Calculated properties

1. L10 PdAu (P4/mmm): DFT-r2SCAN mean Fermi speed 5.667 10⁵ m/s
2. hcp Zn (P63/mmc): DFT-PBE (remark: doubtful) mean Fermi speed 13.77 10⁵ m/s